Q: What does r²SCAN+D3(BJ)-ATM give for C₁₂H₁₂Cl₄CuN₂ (P1̄, No. 2)?
A: The largest atomic spin magnetic moment is 0.553 Bohr magnetons.

Task: estimate the PBEsol+SOC result for Ti2Si2CrC5 (P3m1).
Answer: largest atomic spin magnetic moment 1.941 Bohr magnetons and maximum absolute local orbital moment 0.022 Bohr magnetons